gaseous SbEt3, name: triethylantimony; ωB97X-D3(BJ); distance from central Sb to ligand C 2.153 Å; C–Sb–C interatomic angle 96 degrees
gaseous SbMe2(SMe); PBE0-D3(BJ); interatomic distance between the central antimony atom and the carbon atom of the ligand 2.150 Å; interatomic distance between the central antimony atom and the sulfur atom of the ligand 2.423 Å; IAO atomic charge at the Sb centre 0.72 e; net Bader charge on the Sb center 1.10 e
gaseous SbEtCl2⁺, doublet, cation of: dichloro(ethyl)antimony; ωB97X-D3(BJ); distance from central Sb to ligand C 2.228 Å; distance from central Sb to ligand Cl 2.260 Å; smallest carbon–antimony–chlorine angle 104 degrees; widest C–Sb–Cl angle 105 degrees; Cl–Sb–Cl interatomic angle 102 degrees
gaseous SbEt2; PBE0-D3(BJ); interatomic distance between the central antimony atom and the carbon atom of the ligand 2.174 Å; IAO atomic charge at the Sb centre 0.42 e; net Bader charge on the Sb center 0.66 e
gaseous Sb(vinyl), name: vinylantimony; ωB97X-D3(BJ); distance from central Sb to ligand C 2.108 Å
gaseous Sb(CF3)Cl2⁻, doublet, anion of: dichloro(trifluoromethyl)antimony; ωB97X-D3(BJ); d(Sb–C) 2.231 Å; distance from central Sb to ligand Cl 2.558 Å; C-Sb-Cl bond angle 86 degrees; Cl–Sb–Cl interatomic angle 161 degrees
gaseous Sb(CF3)3; PBE0-D3(BJ); interatomic distance between the central antimony atom and the carbon atom of the ligand 2.224 Å; IAO atomic charge at the Sb centre 0.65 e; net Bader charge on the Sb center 1.18 e
gaseous Sb(nPr)3; PBE0-D3(BJ); interatomic distance between the central antimony atom and the carbon atom of the ligand 2.172 Å; IAO atomic charge at the Sb centre 0.68 e; net Bader charge on the Sb center 1.02 e